Computed values

When LiLa2AuO2Se2 (space group P-4m2) is calculated with r2SCAN+D3(BJ)-ATM, the lowest optical phonon frequency at Γ (imaginary shown as negative) is 23.18 cm-1, the mean electronic dielectric constant ε∞ is 6.852 and the isotropically averaged refractive index n(λ → ∞) is 2.618. When FrBiF6 (space group R-3) is calculated with r2SCAN+SOC, the calculated direct band gap is 3.653 eV. When HgPbSnSe3 (space group P3m1) is calculated with PET-MAD-S 1.6 (machine-learned potential), the elastic tensor component C11 is 59.58 GPa, the elastic tensor component C12 is 55.39 GPa, the elastic tensor component C13 is 38.42 GPa, the elastic tensor component C33 is 69.56 GPa and the elastic tensor component C44 is -7.07 GPa. When LiBa2NbO6 (space group Fm-3m) is calculated with SOGGA, the lowest optical phonon frequency at Γ (imaginary shown as negative) is 108.8 cm-1. We ran SevenNet-0 (machine-learned potential) on SrAl4O7 (space group C2/c) (uniaxial strain ∥ [010]: +2%, transverse dimensions constant) and found that its E(ε) − E(0) is 3.108 meV/atom and its tension-positive uniaxial stress is 3.656 GPa. We ran r²SCAN on Mg4Zn2GeO8 (space group I4/mmm) and found that its highest zone-center phonon frequency of the computed cell is 622.3 cm-1 and its Mg6GeO8–Zn6GeO8 mixing energy (Fm-3m endmembers as reference) is -3.048 meV/atom. We ran GGA-PBEsol on CsRbNaP (space group P6_3mc) and found that its effective mass of electrons is 0.14 m0. When TaAu (space group P2_1/m) (fixed VAu cell) is calculated with optB88-vdW, the mean Fermi velocity ⟨vF⟩ is 5.239 10⁵ m/s. We ran GGA-PBEsol on MgCdZn3O5 (space group R3m) (remark: without LO-TO splitting) and found that its highest-frequency Γ mode without LO–TO splitting is 614 cm-1. When ordered Al0.25Ga0.75P (space group P3m1) ([0001], [1-100] shear strain component = +5.4%) is calculated with r2SCAN0, the calculated bandgap is 2.8 eV. When HfPt2Se4Te2 (space group P-3m1) (fixed TiPt2Se4Te2 cell) is calculated with r2SCAN+rVV10 (remark: without LO-TO splitting), the highest-frequency Γ mode without LO–TO splitting is 223 cm-1. We ran GGA-PBEsol on Sn3Ge4C (space group P3m1) (uniaxial strain ∥ [0001]: +2%, transverse dimensions constant) (remark: without LO-TO splitting) and found that its highest-frequency Γ mode without LO–TO splitting is 544 cm-1. When PSe2 (space group C2) is calculated with r2SCAN+D3(BJ), the crystallographic density Dx is 3.970 g/cm^3, the nearest-neighbor distance averaged over all atoms is 2.286 angstrom, the lattice parameter a is 14.83 angstrom, the lattice constant b is 4.294 angstrom, the length of lattice vector c is 11.82 angstrom and the β (conventional cell) is 122.9 °. We ran HSE on Hf5Ni (space group P4/mmm) and found that its heat of formation is -0.1 eV/atom. We ran GGA-PBEsol on MgCdO2 (space group I-42d) (at 12 GPa) (remark: without LO-TO splitting) and found that its highest-frequency Γ mode without LO–TO splitting is 624 cm-1. We ran r²SCAN on Ga4N3As (space group Cm) and found that its average bond length from Ga to its 2 closest atoms is 2.002 angstrom.